Simulation summary

1. gaseous GaH2(OtBu)⁻, doublet, anion of: (tert-butoxo)dihydridogallium: ωB97X-D3(BJ) smallest gallium–hydrogen internuclear separation (central atom to ligand) 1.618 angstrom, longest Ga–H distance from the central atom to a ligand 1.630 angstrom, distance between Ga and O 1.898 angstrom, H–Ga–H interatomic angle 114 deg, narrowest H–Ga–O angle 105 deg, largest ∠H–Ga–O 109 deg